Simulation summary

the gas-phase dissociative electron attachment e⁻ + LaFCl2 → LaCl2⁻ + F / B2GP-PLYP-D3(BJ)//ωB97X-D3(BJ) (remark: not checked against measurements) / thermochemical reaction threshold ΔE(0 K): 5.40 eV